Computed values

amorphous In-Ga-O with In:Ga = 1:2, O atom (neighbours Ga at 1.84 Å (which has 5 O), Ga at 1.93 Å (5 O), Ga at 2.07 Å (5 O)), defect-free, quenched sample 1, 1 eV broadening, energy scale calibrated to ZnO's measured peak; r2SCAN with half a core hole (remark: not checked against measurements; a learned potential made the glass); maximum cross-section σ_max of the 1st of 2 O K-edge absorption peaks 1.19 Mb; oxygen K-edge photoabsorption cross section at peak 2 of 2 0.49 Mb
amorphous Ga-Zn-O with Ga:Zn = 1:5, O atom (neighbours Ga at 1.82 Å (which has 4 O), Zn at 1.99 Å (4 O), Zn at 2.07 Å (4 O), Zn at 2.10 Å (4 O)), defect-free, quenched sample 5, 1 eV broadening, energy scale calibrated to ZnO's measured peak; r2SCAN with a full core hole (remark: not checked against measurements; a learned potential made the glass); maximum cross-section σ_max of the 1st of 3 O K-edge absorption peaks 1.43 Mb; oxygen K-edge photoabsorption cross section at peak 2 of 3 0.82 Mb; O K-edge XAS peak height (absolute cross section, 3rd of 3 peaks) 0.45 Mb
amorphous In-Zn-O with In:Zn = 1:3, mean spectrum of 8 random O atoms, defect-free, quenched sample 6, 1 eV broadening, energy scale calibrated to ZnO's measured peak; r2SCAN with half a core hole (remark: not checked against measurements; a learned potential made the glass); maximum cross-section σ_max of the 1st of 2 O K-edge absorption peaks 0.97 Mb; oxygen K-edge photoabsorption cross section at peak 2 of 2 1.04 Mb
non-crystalline InGaZnO4 formed by cooling at 270 kelvin per picosecond, O atom (neighbours Ga at 1.86 Å (which has 4 O), Zn at 1.96 Å (5 O), In at 2.22 Å (6 O), In at 2.30 Å (5 O); 1.55 Å from the defect) at an O vacancy (charge +2; the missing O was bonded to 3 In and 1 Zn; nearest metals In at 1.8 Å, Zn at 2.2 Å, In at 2.4 Å, In at 2.6 Å and Zn at 3.3 Å), 1 eV broadening, energy scale calibrated to ZnO's measured peak; r2SCAN with half a core hole (remark: not checked against measurements; a learned potential made the glass; includes a lasting rearrangement of the glass); maximum cross-section σ_max of the 1st of 2 O K-edge absorption peaks 1.30 Mb; oxygen K-edge photoabsorption cross section at peak 2 of 2 0.58 Mb
amorphous In-Ga-Zn oxide (In:Ga:Zn = 5:1:3), O atom (neighbours Ga at 1.88 Å (which has 3 O), In at 2.05 Å (5 O), In at 2.18 Å (6 O); 2.96 Å from the defect) at an O vacancy (charge 0; the missing O was bonded to 1 In, 1 Ga and 1 Zn; nearest metals Ga at 1.4 Å, Zn at 1.6 Å, In at 2.1 Å, Zn at 3.3 Å and Zn at 3.4 Å), 1 eV broadening, energy scale calibrated to ZnO's measured peak; r2SCAN with a full core hole (remark: not checked against measurements; a learned potential made the glass); maximum cross-section σ_max of the 1st of 3 O K-edge absorption peaks 0.87 Mb; oxygen K-edge photoabsorption cross section at peak 2 of 3 0.90 Mb; O K-edge XAS peak height (absolute cross section, 3rd of 3 peaks) 0.31 Mb
amorphous indium gallium zinc oxide with an atomic ratio of In:Ga:Zn = 1:4:1, O atom (neighbours Ga at 1.86 Å (which has 5 O), Ga at 1.86 Å (3 O); 3.15 Å from the defect) at an O vacancy (charge 0; the missing O was bonded to 3 Ga; nearest metals Ga at 1.5 Å, Ga at 1.7 Å, Ga at 2.5 Å, Ga at 3.3 Å and Ga at 3.5 Å), 1 eV broadening, energy scale calibrated to ZnO's measured peak; LAK with a full core hole on r2SCAN geometries (remark: not checked against measurements; a learned potential made the glass); maximum cross-section σ_max of the 1st of 5 O K-edge absorption peaks 1.16 Mb; oxygen K-edge photoabsorption cross section at peak 2 of 5 0.77 Mb; O K-edge XAS peak height (absolute cross section, 3rd of 5 peaks) 0.57 Mb; oxygen K-edge X-ray absorption cross section at peak 4 of 5 0.42 Mb; oxygen K-edge X-ray absorption cross section at peak 5 of 5 0.39 Mb
amorphous In-Zn-O with In:Zn = 1:5, O atom (neighbours Zn at 1.97 Å (which has 4 O), Zn at 1.98 Å (4 O), Zn at 2.09 Å (4 O), In at 2.10 Å (6 O)), defect-free, quenched sample 6, 1 eV broadening, energy scale calibrated to ZnO's measured peak; r2SCAN with a full core hole (remark: not checked against measurements; a learned potential made the glass); maximum cross-section σ_max of the 1st of 4 O K-edge absorption peaks 0.90 Mb; oxygen K-edge photoabsorption cross section at peak 2 of 4 1.10 Mb; O K-edge XAS peak height (absolute cross section, 3rd of 4 peaks) 0.35 Mb; oxygen K-edge X-ray absorption cross section at peak 4 of 4 0.45 Mb
amorphous indium gallium zinc oxide with an atomic ratio of In:Ga:Zn = 2:2:1, O atom (neighbours Ga at 1.80 Å (which has 4 O), Ga at 1.88 Å (4 O), In at 2.14 Å (5 O)), defect-free, quenched sample 6, 1 eV broadening, energy scale calibrated to ZnO's measured peak; LAK with a full core hole on r2SCAN geometries (remark: not checked against measurements; a learned potential made the glass); maximum cross-section σ_max of the 1st of 3 O K-edge absorption peaks 0.95 Mb; oxygen K-edge photoabsorption cross section at peak 2 of 3 1.17 Mb; O K-edge XAS peak height (absolute cross section, 3rd of 3 peaks) 0.37 Mb
amorphous indium gallium zinc oxide with an atomic ratio of In:Ga:Zn = 2:3:1, O atom (neighbours Ga at 1.82 Å (which has 4 O), Zn at 1.94 Å (4 O), In at 2.13 Å (5 O)), defect-free, quenched sample 5, 1 eV broadening, energy scale calibrated to ZnO's measured peak; LAK with a full core hole on r2SCAN geometries (remark: not checked against measurements; a learned potential made the glass); maximum cross-section σ_max of the 1st of 3 O K-edge absorption peaks 0.96 Mb; oxygen K-edge photoabsorption cross section at peak 2 of 3 0.89 Mb; O K-edge XAS peak height (absolute cross section, 3rd of 3 peaks) 0.55 Mb
amorphous In-Zn-O with In:Zn = 1:1, O atom (neighbours In at 2.12 Å (which has 6 O), In at 2.18 Å (6 O), In at 2.27 Å (6 O), In at 2.45 Å (6 O)), defect-free, quenched sample 5, 1 eV broadening, energy scale calibrated to ZnO's measured peak; r2SCAN with a full core hole (remark: not checked against measurements; a learned potential made the glass); maximum cross-section σ_max of the 1st of 2 O K-edge absorption peaks 1.38 Mb; oxygen K-edge photoabsorption cross section at peak 2 of 2 0.73 Mb
amorphous In-Ga-Zn oxide (In:Ga:Zn = 1:3:2), O atom (neighbours Ga at 1.96 Å (which has 5 O), Zn at 2.04 Å (5 O), In at 2.11 Å (6 O), Ga at 2.16 Å (5 O)), defect-free, quenched sample 8, 1 eV broadening, energy scale calibrated to ZnO's measured peak; LAK with a full core hole on r2SCAN geometries (remark: not checked against measurements; a learned potential made the glass); maximum cross-section σ_max of the 1st of 4 O K-edge absorption peaks 0.93 Mb; oxygen K-edge photoabsorption cross section at peak 2 of 4 0.76 Mb; O K-edge XAS peak height (absolute cross section, 3rd of 4 peaks) 0.56 Mb; oxygen K-edge X-ray absorption cross section at peak 4 of 4 0.46 Mb
amorphous indium gallium zinc oxide with an atomic ratio of In:Ga:Zn = 10:1:1, O atom (neighbours Ga at 1.85 Å (which has 4 O), Zn at 2.07 Å (5 O), In at 2.12 Å (4 O); 3.01 Å from the defect) at an O vacancy (charge 0; the missing O was bonded to 3 In and 1 Ga; nearest metals Ga at 1.7 Å, In at 1.9 Å, In at 2.4 Å, In at 2.9 Å and In at 3.5 Å), 1 eV broadening, energy scale calibrated to ZnO's measured peak; LAK with a full core hole on r2SCAN geometries (remark: not checked against measurements; a learned potential made the glass); maximum cross-section σ_max of the 1st of 4 O K-edge absorption peaks 0.82 Mb; oxygen K-edge photoabsorption cross section at peak 2 of 4 0.95 Mb; O K-edge XAS peak height (absolute cross section, 3rd of 4 peaks) 0.94 Mb; oxygen K-edge X-ray absorption cross section at peak 4 of 4 0.45 Mb
amorphous indium gallium zinc oxide with an atomic ratio of In:Ga:Zn = 3:2:1, O atom (neighbours Ga at 1.82 Å (which has 4 O), Zn at 1.95 Å (4 O), Ga at 1.98 Å (5 O)), defect-free, quenched sample 6, 1 eV broadening, energy scale calibrated to ZnO's measured peak; LAK with a full core hole on r2SCAN geometries (remark: not checked against measurements; a learned potential made the glass); maximum cross-section σ_max of the 1st of 3 O K-edge absorption peaks 1.22 Mb; oxygen K-edge photoabsorption cross section at peak 2 of 3 0.68 Mb; O K-edge XAS peak height (absolute cross section, 3rd of 3 peaks) 0.35 Mb
Ga2O3 in the amorphous state, O atom (neighbours Ga at 1.79 Å (which has 4 O), Ga at 1.88 Å (5 O), Ga at 1.99 Å (5 O); 1.44 Å from the defect) at an O vacancy (charge +2; the missing O was bonded to 3 Ga; nearest metals Ga at 1.6 Å, Ga at 2.1 Å, Ga at 2.2 Å, Ga at 3.1 Å and Ga at 3.3 Å), 1 eV broadening, energy scale calibrated to ZnO's measured peak; LAK with a full core hole on r2SCAN geometries (remark: not checked against measurements; a learned potential made the glass; includes a lasting rearrangement of the glass); maximum cross-section σ_max of the 1st of 3 O K-edge absorption peaks 1.47 Mb; oxygen K-edge photoabsorption cross section at peak 2 of 3 0.60 Mb; O K-edge XAS peak height (absolute cross section, 3rd of 3 peaks) 0.47 Mb
amorphous Ga-Zn oxide (Ga:Zn = 1:1), O atom (neighbours Ga at 1.83 Å (which has 4 O), Ga at 1.87 Å (4 O), Ga at 2.18 Å (6 O); 2.01 Å from the defect) at an O vacancy (charge +2; the missing O was bonded to 2 Ga and 1 Zn; nearest metals Zn at 1.6 Å, Ga at 2.2 Å, Ga at 2.6 Å, Zn at 3.2 Å and Ga at 3.3 Å), 1 eV broadening, energy scale calibrated to ZnO's measured peak; LAK with a full core hole on r2SCAN geometries (remark: not checked against measurements; a learned potential made the glass; includes a lasting rearrangement of the glass); maximum cross-section σ_max of the 1st of 2 O K-edge absorption peaks 0.92 Mb; oxygen K-edge photoabsorption cross section at peak 2 of 2 0.94 Mb
amorphous In-Ga-O with In:Ga = 2:1, O atom (neighbours Ga at 2.03 Å (which has 5 O), In at 2.08 Å (4 O), In at 2.14 Å (6 O); 2.39 Å from the defect) at an O vacancy (charge +2; the missing O was bonded to 4 In; nearest metals In at 2.2 Å, In at 2.4 Å, In at 2.6 Å, In at 2.7 Å and In at 3.5 Å), 1 eV broadening, energy scale calibrated to ZnO's measured peak; r2SCAN with half a core hole (remark: not checked against measurements; a learned potential made the glass); maximum cross-section σ_max of the 1st of 4 O K-edge absorption peaks 0.91 Mb; oxygen K-edge photoabsorption cross section at peak 2 of 4 0.90 Mb; O K-edge XAS peak height (absolute cross section, 3rd of 4 peaks) 0.94 Mb; oxygen K-edge X-ray absorption cross section at peak 4 of 4 0.69 Mb
amorphous In-Ga-O with In:Ga = 3:1, O atom (neighbours In at 2.14 Å (which has 4 O), In at 2.15 Å (5 O), In at 2.29 Å (5 O), In at 2.37 Å (6 O)), defect-free, quenched sample 6, 1 eV broadening, energy scale calibrated to ZnO's measured peak; r2SCAN with half a core hole (remark: not checked against measurements; a learned potential made the glass); maximum cross-section σ_max of the 1st of 3 O K-edge absorption peaks 1.68 Mb; oxygen K-edge photoabsorption cross section at peak 2 of 3 0.79 Mb; O K-edge XAS peak height (absolute cross section, 3rd of 3 peaks) 0.63 Mb
amorphous In-Ga-Zn oxide (In:Ga:Zn = 3:1:2), O atom (neighbours In at 2.12 Å (which has 5 O), Zn at 2.15 Å (4 O), In at 2.17 Å (6 O), In at 2.29 Å (6 O)), defect-free, quenched sample 6, 1 eV broadening, energy scale calibrated to ZnO's measured peak; r2SCAN with half a core hole (remark: not checked against measurements; a learned potential made the glass); maximum cross-section σ_max of the 1st of 3 O K-edge absorption peaks 1.10 Mb; oxygen K-edge photoabsorption cross section at peak 2 of 3 0.86 Mb; O K-edge XAS peak height (absolute cross section, 3rd of 3 peaks) 0.41 Mb
amorphous In-Zn oxide (In:Zn = 1:2), O atom (neighbours Zn at 1.88 Å (which has 3 O), Zn at 1.99 Å (4 O), Zn at 2.14 Å (4 O), In at 2.20 Å (6 O); 3.05 Å from the defect) at an O vacancy (charge +2; the missing O was bonded to 4 Zn; nearest metals Zn at 2.0 Å, Zn at 2.1 Å, Zn at 2.3 Å, Zn at 2.5 Å and Zn at 3.5 Å), 1 eV broadening, energy scale calibrated to ZnO's measured peak; r2SCAN with a full core hole (remark: not checked against measurements; a learned potential made the glass; includes a lasting rearrangement of the glass); maximum cross-section σ_max of the 1st of 2 O K-edge absorption peaks 1.11 Mb; oxygen K-edge photoabsorption cross section at peak 2 of 2 0.76 Mb
amorphous In-Ga-O with In:Ga = 1:5, O atom (neighbours Ga at 1.86 Å (which has 4 O), Ga at 1.87 Å (4 O), Ga at 1.89 Å (4 O)), defect-free, quenched sample 5, 1 eV broadening, energy scale calibrated to ZnO's measured peak; LAK with a full core hole on r2SCAN geometries (remark: not checked against measurements; a learned potential made the glass); maximum cross-section σ_max of the 1st of 4 O K-edge absorption peaks 1.27 Mb; oxygen K-edge photoabsorption cross section at peak 2 of 4 1.00 Mb; O K-edge XAS peak height (absolute cross section, 3rd of 4 peaks) 0.74 Mb; oxygen K-edge X-ray absorption cross section at peak 4 of 4 0.43 Mb
amorphous Ga-Zn-O with Ga:Zn = 5:1, O atom (neighbours Ga at 1.88 Å (which has 5 O), Ga at 1.88 Å (4 O), Ga at 1.97 Å (5 O)), defect-free, quenched sample 1, 1 eV broadening, energy scale calibrated to ZnO's measured peak; LAK with a full core hole on r2SCAN geometries (remark: not checked against measurements; a learned potential made the glass); maximum cross-section σ_max of the 1st of 3 O K-edge absorption peaks 1.46 Mb; oxygen K-edge photoabsorption cross section at peak 2 of 3 0.96 Mb; O K-edge XAS peak height (absolute cross section, 3rd of 3 peaks) 0.53 Mb
amorphous indium gallium zinc oxide with an atomic ratio of In:Ga:Zn = 4:1:1, O atom (neighbours Ga at 1.83 Å (which has 4 O), In at 2.06 Å (5 O), In at 2.11 Å (5 O); 2.66 Å from the defect) at an O vacancy (charge +2; the missing O was bonded to 2 In and 1 Ga; nearest metals In at 2.3 Å, Ga at 2.6 Å, In at 2.8 Å, Zn at 3.0 Å and In at 3.8 Å), 1 eV broadening, energy scale calibrated to ZnO's measured peak; LAK with a full core hole on r2SCAN geometries (remark: not checked against measurements; a learned potential made the glass); maximum cross-section σ_max of the 1st of 3 O K-edge absorption peaks 0.94 Mb; oxygen K-edge photoabsorption cross section at peak 2 of 3 0.75 Mb; O K-edge XAS peak height (absolute cross section, 3rd of 3 peaks) 0.82 Mb
amorphous In-Zn-O with In:Zn = 2:1, O atom (neighbours Zn at 2.04 Å (which has 4 O), In at 2.17 Å (5 O), In at 2.18 Å (5 O), In at 2.50 Å (5 O); 2.21 Å from the defect) at an O vacancy (charge +2; the missing O was bonded to 3 In and 1 Zn; nearest metals Zn at 2.1 Å, In at 2.4 Å, In at 2.5 Å, In at 3.0 Å and Zn at 3.7 Å), 1 eV broadening, energy scale calibrated to ZnO's measured peak; LAK with a full core hole on r2SCAN geometries (remark: not checked against measurements; a learned potential made the glass; includes a lasting rearrangement of the glass); maximum cross-section σ_max of the 1st of 3 O K-edge absorption peaks 0.95 Mb; oxygen K-edge photoabsorption cross section at peak 2 of 3 0.80 Mb; O K-edge XAS peak height (absolute cross section, 3rd of 3 peaks) 0.59 Mb
amorphous indium gallium zinc oxide with an atomic ratio of In:Ga:Zn = 5:1:6, O atom (neighbours Ga at 1.86 Å (which has 3 O), Zn at 1.96 Å (4 O), Zn at 2.02 Å (5 O), Zn at 2.03 Å (5 O); 2.9 Å from the defect) at an O vacancy (charge 0; the missing O was bonded to 1 In, 1 Ga and 2 Zn; nearest metals Ga at 1.4 Å, Zn at 1.6 Å, Zn at 1.7 Å, In at 2.7 Å and Zn at 3.3 Å), 1 eV broadening, energy scale calibrated to ZnO's measured peak; r2SCAN with a full core hole (remark: not checked against measurements; a learned potential made the glass); σ_peak of the O K-edge absorption (single peak) 1.22 Mb